Calculated properties

monoclinic hafnium oxide, Ti–Ba complex (TiHf–BaHf), charge -3, spin 1/2, about C1 symmetry, nucleus: Ba with 8 O at 2.39 to 3.37 Å, part of the defect, 3.64 Å from the atom with the most spin by r2SCAN on HSE06 geometries -> ¹³⁷Ba quadrupole coupling constant C_Q 102 MHz, Voronoi spin population of the atom 0.000 electrons